Computed values

At the one-shot HSE06 on r2SCAN+rVV10 orbitals and geometries level, an unsupported 6-cation-layer HfO2 (001) slab cleaved from the monoclinic P21/c phase (NH groups replacing surface oxygen one for one, 2 per 26 Å² on each face) (remark: not checked against measurements; sensitive to the arrangement of H; the k-mesh can miss a band edge) shows an electron affinity (from the bulk band edge, mean of both faces) of 0.81 eV.
According to r2SCAN+rVV10, an unsupported (100) nanosheet comprising 6 cationic layers of orthorhombic Pca21-ZrO2 (top and bottom surfaces each with 1 adsorbed NH3 per 26 Å² cell, polar direction c) (remark: not checked against measurements; sensitive to the arrangement of H; the k-mesh can miss a band edge) has an electron affinity (from the bulk band edge, mean of both faces) of 2.31 eV.
According to HSE06 on r2SCAN+rVV10 geometries, an unsupported (101) nanosheet comprising 8 cationic layers of orthorhombic Pca21-Hf0.5Zr0.5O2 (polar c axis, alternating Hf and Zr planes, under +3% biaxial strain, clean surfaces) (remark: not checked against measurements; it may have no barrier to the lower form; only metastable; the k-mesh can miss a band edge) has an electron affinity (from the bulk band edge, polarization's positive face) of 0.95 eV and an electron affinity (from the bulk band edge, polarization's negative face) of 2.10 eV.